formula, symmetry, functional, result
barium silver aluminum germanide (Ba2AgAl3Ge4), #115, r2SCAN, ρλ product along the least favorable axis 126 ×10⁻¹⁶ Ω m²
BaAg4Ge2, Cmmm, r2SCAN, ρλ product along the least favorable axis 18.0 ×10⁻¹⁶ Ω m²
Ni2RuPt3, Cmmm, r2SCAN, ρλ product along the least favorable axis 9.97 ×10⁻¹⁶ Ω m²; transport spin polarization P_t -1 %
Sc-Hf-Zn compound ScHf2Zn2, #63, r2SCAN, ρλ product along the least favorable axis 75.5 ×10⁻¹⁶ Ω m²
Sr2Ca2Cu3GaO9, #46, r2SCAN, ρλ product along the least favorable axis 963 ×10⁻¹⁶ Ω m²
Zr5Co2Au2, Cmce, r2SCAN, ρλ product along the least favorable axis 36.1 ×10⁻¹⁶ Ω m²
Ca-Ni compound Ca3Ni2, #148, r2SCAN, ρλ product along the least favorable axis 42.3 ×10⁻¹⁶ Ω m²
Fe-Rh compound Fe3Rh, #123, r2SCAN, ρλ product along the least favorable axis 15.5 ×10⁻¹⁶ Ω m²; transport spin polarization P_t 58 %
zirconium selenide (Zr3Se2), #139, r2SCAN+rVV10, ρλ product along the least favorable axis 347 ×10⁻¹⁶ Ω m²
Ta-Nb-Ga compound TaNb2Ga, #123, r2SCAN, ρλ product along the least favorable axis 19.7 ×10⁻¹⁶ Ω m²
yttrium iron phosphide (YFe2P2), #139, r2SCAN, ρλ product along the least favorable axis 28.3 ×10⁻¹⁶ Ω m²
Hf3Ni7Si4, C2/m, r2SCAN, ρλ product along the least favorable axis 25.5 ×10⁻¹⁶ Ω m²
Nb5Ru4Si4, I4/m, r2SCAN, ρλ product along the least favorable axis 20.8 ×10⁻¹⁶ Ω m²
ordered Hf0.25Zr0.75Rh, #123, r2SCAN, ρλ product along the least favorable axis 8.25 ×10⁻¹⁶ Ω m²
YTiNi2, P4/mmm, r2SCAN, ρλ product along the least favorable axis 26.9 ×10⁻¹⁶ Ω m²
Nb-Mn-Pd compound NbMn2Pd9, #123, r2SCAN, ρλ product along the least favorable axis 34.0 ×10⁻¹⁶ Ω m²